Computed values

Q: What does RPBE give for a homoepitaxial Mo adatom on Mo(110) under 1.5% biaxial compressive strain (remark: not checked against measurements)?
A: The adatom migration barrier for hopping in the most favourable direction is 0.558 eV.

Q: What does r²SCAN+rVV10 give for a single Mo adatom on Ru(0001) with Pd in a quarter of its top layer (remark: not checked against measurements; the added element's arrangement is assumed)?
A: The adatom migration barrier for hopping in the most favourable direction is 1.589 eV.

Task: estimate the DFT-PBEsol result for an isolated Cu adatom on Cu(111) with 0.25 ML of Pt substituted into the surface layer (remark: not checked against measurements; the added element's arrangement is assumed).
Answer: adatom migration barrier for hopping in the most favourable direction 0.114 eV

Task: estimate the RPBE result for a single Cu adatom on one layer of pseudomorphic Ru on Ta(110) (remark: not checked against measurements; the clean slab's structure differs between functionals; the added element's arrangement is assumed).
Answer: adatom migration barrier for hopping in the most favourable direction 0.565 eV

Task: estimate the RPBE result for a single W adatom on W(110) with Si in a quarter of its top layer (remark: not checked against measurements; the added element's arrangement is assumed).
Answer: adatom migration barrier for hopping in the most favourable direction 1.309 eV and E_a for exchange with a surface atom 0.502 eV